Crystal, Symmetry, Case, Theory, Result
Sc6IrO12, R-3, at 600 K, r2SCAN, lattice heat conductivity 3.5 W/m-K; monoisotopic lattice thermal conductivity 3.5 W/m-K; κph with boundary scattering for 100 nm grains 2.9 W/m-K; lattice contribution to the thermal diffusivity 1.0 mm²/s; isochoric volumetric heat capacity 3.39 MJ/(m³ K); Cv-weighted anharmonic phonon linewidth as % of frequency 5.2
rhombohedral FeInF6, #148, 600 K, r2SCAN+U, lattice heat conductivity 2.6 W/m-K; monoisotopic lattice thermal conductivity 2.6 W/m-K; κph with boundary scattering for 100 nm grains 2.3 W/m-K; lattice contribution to the thermal diffusivity 0.89 mm²/s; isochoric volumetric heat capacity 2.90 MJ/(m³ K); Cv-weighted anharmonic phonon linewidth as % of frequency 7.6
rhombohedral La2CuFeO6, #148, 300 K, r2SCAN+U, "κL,a 2.6 W/m-K; κ_lat (b axis) 2.6 W/m-K; lattice thermal conductivity along the c axis 3.0 W/m-K"
orthorhombic BiInS3, #62, 300 K, r2SCAN+rVV10, lattice heat conductivity 1.6 W/m-K; monoisotopic lattice thermal conductivity 1.6 W/m-K; κph with boundary scattering for 100 nm grains 1.2 W/m-K; lattice contribution to the thermal diffusivity 0.97 mm²/s; isochoric volumetric heat capacity 1.61 MJ/(m³ K); Cv-weighted anharmonic phonon linewidth as % of frequency 3.7